DFT results

Formula	System	Functional	Remark	Transition level above valence band of amorphous InGaZnO4 (+3/+2) [eV]
an O vacancy with 2 N in place of 2 O beside it near the interface of amorphous SiO2 on amorphous InGaZnO4	1.3 Å into the amorphous InGaZnO4 from interface 1	TASK	one site in one model; the glass itself may hold the carrier; the defect moves or rebonds away from this site; includes a wider rearrangement of the stack; an unsure charge correction; the same calculation in HSE06 missed its lab check	0.80